With DFT-HSE06, we obtain for a neutral tin self-interstitial (Sn$_{i}$) in SrZnGa$_{2}$Sn (#44) (25-atom cell) an electronic DOS in a window of about ±0.4 eV centered on the Fermi energy of 0.258 states/eV per atom.